Simulation summary

magnesium aluminium oxide spinel in Fd-3m, #227, bismuth atom occupying a magnesium lattice site; r2SCAN with HSE06 band edges; lowest stable charge state -1 e
SiICH3 on (131)-oriented C54 TiSi2 with a mixed Si/Ti terminating layer (crystal axes chosen so that a < b < c); RPBE//rev-vdW-DF2 (remark: the same calculation in rev-vdW-DF2 missed its lab check); formation energy ΔEf with respect to gaseous CH4, SiH4, HI and H2 -0.96 eV
reaction Ir(C2H4)2(Cp)* + H* → Ir(C2H4)2* + CpH* on Ir(100); harmonic transition-state theory on r2SCAN+rVV10//rev-vdW-DF2 (remark: the same calculation in rev-vdW-DF2 missed its lab check on barriers; a bond is so stretched that an adsorbate may be little more than its pieces; only an estimate, as no saddle converged); log10 of the reverse rate constant in s⁻¹ at 300 °C, per site at unit coverages -20.9
amorphous ternary oxide containing indium and gallium in a mole ratio of 2 to 1, O atom (bonded to 3 In and 1 Ga; 2.73 Å from the defect) at an O vacancy (charge 0; the missing O was bonded to 3 In; nearest metals In at 1.7 Å, In at 2.0 Å, In at 2.2 Å, In at 3.2 Å and In at 3.3 Å); r2SCAN (remark: such values missed their lab check; a learned potential made the glass); C_Q (e²qQ/h) of ¹⁷O 2.23 MHz; quadrupolar asymmetry parameter ηQ 0.84
free-standing (001) slab of monoclinic (P21/c) ZrO2 with 6 cation layers, (2×1) slab cell, clean, 2 Gd-for-Zr substitution and 1 V_O per 54 Å² surface unit cell, dopants in the surface cation plane; one-shot HSE06 on r2SCAN+rVV10 orbitals and geometries (remark: not checked against measurements; the k-mesh can miss a band edge; 4f levels left out); ionization energy of the surface near the dopants 7.38 eV; energy from the valence band maximum to the vacuum level at the far face 8.60 eV; electron affinity Eea of the film face nearer the dopant atoms 2.37 eV; electron affinity (E_vac − EC), far face 3.59 eV; theoretical Eg (counting any surface states) 5.01 eV
initially bare tetragonal SrTiO3(001), SrO-ended, after adsorbing 9.9 HCl per nm², 1.21 nm² cell; r2SCAN+rVV10 (remark: a rebuilt layer, which a real surface needn't reach; from a provisional projection); mean ICOHP of the intact Sr–O back bonds before modification, for surface Sr bonded to 3 Cl of the added atoms -0.69 eV; average Sr-O back-bond ICOHP after surface modification (unbroken bonds, surface Sr with 3 added Cl) -0.64 eV
In-Ga-Zn oxide (amorphous, 5:1:3 metal atomic ratio), O atom (bonded to 2 In and 2 Zn; 2.84 Å from the defect) at interstitial H (charge -1; as H on metal; nearest metals Zn at 1.7 Å, In at 1.9 Å, Zn at 2.6 Å, In at 3.2 Å and In at 3.3 Å); r2SCAN (remark: such values missed their lab check; a learned potential made the glass; usually not the lowest form at this charge; includes a lasting rearrangement of the glass); C_Q (e²qQ/h) of ¹⁷O 2.51 MHz; quadrupolar asymmetry parameter ηQ 0.64
the reaction Ru(CH2CHCHCH2)(PhEt)* → Ru(CH2CHCHCH)(PhEt)* + H* on Ru(10-11), PhEt: ethylbenzene; harmonic transition-state theory on r2SCAN+rVV10//rev-vdW-DF2 (remark: the same calculation in rev-vdW-DF2 missed its lab check on barriers; an adsorbate's ring lies on the surface, and has nearly left its metal); lg(k_fwd/s⁻¹) at 200 °C 10.5; lg(k_fwd/s⁻¹) at 300 °C 11.0; lg(k_fwd/s⁻¹) at 400 °C 11.3
In-Ga-Zn oxide (amorphous, 1:4:1 metal atomic ratio), H atom (neighbours Ga at 1.55 Å (which has 3 O); nearest O at 2.46 and 2.50 Å) at an O vacancy with one H 2.5 Å away (charge +1; as H on metal; the missing O was bonded to 3 Ga; the metals nearest to the vacant site are Ga at 1.8 Å, Ga at 2.2 Å, Ga at 2.3 Å, Zn at 2.8 Å and Ga at 3.1 Å); HSE06 on r2SCAN geometries (remark: such values missed their lab check, which had only other elements; a learned potential made the glass); C_Q (e²qQ/h) of ²H 0.084 MHz; quadrupolar asymmetry parameter ηQ 0.07
non-polar orthorhombic (Pbcn) HfO2 with Sr on 6.25% of the cation sites and compensating vacancies on 3.12% of the O sites, with the dopants filling adjacent cation planes in turn, normal to the polar phase's c axis, Hf30Sr2O62 supercell, cell shape and volume relaxed to zero stress; HSE06 on r2SCAN+rVV10 geometries (remark: not checked against measurements); ΔE_HOMO relative to the polar Pca2_1 phase, aligned at the anions -0.25 eV; lowest unoccupied level relative to that of the polar Pca21 phase, aligned at the anions -0.48 eV
In-Ga-Zn oxide (amorphous, 10:1:1 metal atomic ratio), In atom (bonded to 6 O; to 5 O without the defect; 3.12 Å from the defect) at interstitial H (charge +1; as a hydroxyl; nearest metals In at 2.8 Å, In at 2.9 Å, In at 2.9 Å, In at 3.0 Å and In at 3.0 Å); LAK on r2SCAN geometries (remark: such values missed their lab check, which had only other elements; a learned potential made the glass; includes a lasting rearrangement of the glass); ¹¹⁵In nuclear quadrupole coupling constant (C_Q) -218 MHz
the transition state of the gas-phase protolysis Sc(Me-amd)Cp2 + HI → Sc(Me-amd)CpI + CpH, singlet path; Me-amd: N,N'-dimethylacetamidinate; ωB97X-D3(BJ); unsigned imaginary frequency νi 867 cm⁻¹; q_Hirshfeld (first reactant fragment) 0.09 e
reaction Ni(PF3)4* → Ni(PF3)3* + PF3* on Ni/Si-terminated NiSi(111) precovered with 1.9 PF3 per nm², in-plane cell area 1.54 nm²; RPBE//rev-vdW-DF2 (remark: the reactant is unbound in this method, so this means little); forward barrier Ea,fwd, referenced to the adsorbed reactant 2.04 eV
Ga vacancy near the interface of SiO2 on the polar faces of Al0.25Ga0.75N, 1.2 Å into Al0.25Ga0.75N from interface 2, N-face Al0.25Ga0.75N (000-1) / SiO2, 4-fold N coordination; r2SCAN (remark: one site in one model; the defect moves or rebonds away from this site; includes a wider rearrangement of the stack; not converged with the cell's size; the same calculation in HSE06 missed its lab check); effective U for charge state +2 0.76 eV; effective U for charge state 0 -0.36 eV; effective U for charge state -1 0.40 eV
aqueous reaction of HF with the Si model cluster SiF3-SiF3 that cleaves its Si–Si bond, associative pathway, 3 additional explicit waters, etchant concentration 1 mol/L; ωB97M-V/SMD//B3LYP-D4 (remark: this method missed its lab check; in ωB97M-V/SMD it lies below a neighboring minimum, so is no barrier from that side); free energy of the third transition state (Si–O bond forming, hydrogen transfer) with respect to the isolated reactants at 25 °C 6.1 kJ/mol
interstitial N near the interface of SiO2 on Si3N4, 1.1 Å into the amorphous SiO2 from interface 2, bonded to 1 N + 1 Si at charge +1, bonded to 3 Si at charge -3, Fermi level at the VBM of amorphous Si3N4, against N2 molecules; HSE06 (remark: one site in one model; includes a wider rearrangement of the stack; the defect moves or rebonds away from this site; not converged with the cell's size; an unsure charge correction; not checked against measurements); ΔEf, charge state -3 9.55 eV
Rh(CH2CHCH2)3 adsorbed on Rh(111) already carrying 12.7 H adatoms per square nanometre, in-plane cell area 1.57 nm²; rev-vdW-DF2 (remark: this method missed its lab check on clean surfaces; an adsorbed state may be short-lived; it may split as it lands; it binds differently on the clean surface); change in adsorption energy relative to the clean surface (positive = weaker binding) 0.72 eV
the gas-phase reaction Ti(NiPr2)(OMe)3 → Ti(OMe)3 + NiPr2; a collision-limit estimate on PBE0-D3(BJ) (remark: not checked against measurements); common logarithm of an upper bound on the high-pressure-limit rate constant in s⁻¹ at 200 °C -10.2; common logarithm of an upper bound on the high-pressure-limit rate constant in s⁻¹ at 300 °C -4.7; common logarithm of an upper bound on the high-pressure-limit rate constant in s⁻¹ at 400 °C -1.0
bare (10-10) surface of wurtzite ZnO, etch step *OH + *OH → *O + H2O(g) (H2O forming from OH and a neighbouring OH; once the site has reacted with 2 HBr), simulation cell of 1.34 nm²; transition-state theory on r2SCAN+rVV10 (remark: not checked against measurements; the initial surface may have a lower form; the products lie above the transition state); log10(k/s⁻¹) for barrier crossing at 25 °C -19.3; log10(k/s⁻¹) for barrier crossing at 250 °C -5.1; log10(k/s⁻¹) for barrier crossing at 600 °C 2.4
the reaction NH3* + F* → NH2* + HF* on Si-terminated Mo5Si3(110); rev-vdW-DF2 (remark: this method missed its lab check; a lower minimum lies just before the saddle); activation energy Ea (reference: reactants adsorbed separately) 1.15 eV
Y-W co-doped Pbcn HfO2 (6.25 cat.% Y, 3.12 cat.% W), zero stress, one Hf29Y2WO64 special quasirandom structure (SQS); LDA (remark: not checked against measurements); shortest edge length of the pseudo-cubic unit cell 4.904 Å; intermediate axis length of the pseudocubic unit cell 5.154 Å; longest pseudocubic lattice parameter 5.644 Å
wurtzite-phase Al0.86Sc0.14N(0001) layer between two iridium (111) contacts held at the same potential, single-domain film of 8 cation layers, minority cations ordered in zigzag chains, sharp interfaces, fcc Ir electrodes strained to the film lattice; r2SCAN+rVV10 (remark: not checked against measurements); out-of-plane electric field in the film (negative when opposite to the polarization) 1.7 MV/cm
excess carbon atom in a-Ta4N, one cell, ground-state site, nearest neighbors Ta at 2.14, 2.16, 2.21, 2.24, 2.27 and 2.30 Å, without ZPE correction; r2SCAN (remark: not checked against measurements; the glass itself settled at a site, which makes this unsure; a learned potential made the glass); ΔE_sol per atom at the most stable site, referenced to diamond -1.75 eV
beta-gallium sesquioxide in C2/m, #12, cadmium atom occupying a gallium lattice site, Ga site in a shell of 6 O, mean radius 2.00 Å, charge states 0 and -1 with net moments of 1 μB and 0 μB respectively; r2SCAN (remark: such values missed their lab check); ħΩ (charge 0, 0/-1 configuration coordinate) 29 meV; structural relaxation energy of the q = -1 state from the atomic positions of the q = 0 state 0.59 eV; HR factor, q = -1, starting at the q = 0 geometry 13; ħΩ (charge -1, 0/-1 configuration coordinate) 33 meV; PL FWHM (0 K, electron capture, initial charge 0) 0.44 eV